First-principles data

Compound & Space group & Case & Theory & Remark & Result \\
\hline
hexagonal zirconium tantalum molybdenum sulfide (ZrTaMo$_2$S$_8$) & P-6m2 & - & r2SCAN+D3(BJ) & - & lattice parameter a 3.302 Å; c-axis length 24.56 Å \\
CsRbMnI6 & F-43m & - & DFT-r2SCAN & - & V/N 42 Å3/atom \\
orthorhombic RbKC$_2$O$_2$ & Cmcm & - & DFT-PBEsol & - & computed band-gap energy 2.3 eV \\
orthorhombic Rb$_2$CdFCl$_3$ & Immm & Na$_{\mathrm{Rb}}$, substitution level 1/10 & MACE-MPA-0 (machine-learned potential) & - & substitutional energy 0.7 eV \\
alpha-GeSe & - & Nb$_{\mathrm{Ge}}$, with 12.5% niobium & GAM & doubtful: the moment doesn't fit the electron count, so bands are partly filled on this k-mesh & M$_{tot}$ per cell 0.707 Bohr magnetons; highest spin moment of any atom 0.512 Bohr magnetons \\
stannite Cu$_2$HgGeTe$_4$(100) slab & - & 15.3-Å-thick slab & r2SCAN+rVV10 & doubtful: the gap is so narrow that the bands may be crossed or inverted & computed band-gap energy 0.0 eV \\
K4Li2AlGaP4 & I222 & - & DFT-r2SCAN & - & directionally averaged hole effective mass (harmonic mean) 1.974 m_e; mixing enthalpy with respect to Ibam K$_2$LiAlP$_2$ and Ibam K$_2$LiGaP$_2$ 1.029 meV atom⁻¹ \\
tetragonal In$_2$TeS$_4$ & I4/m & - & SCAN & - & directionally averaged hole effective mass (harmonic mean) 2.225 m_e \\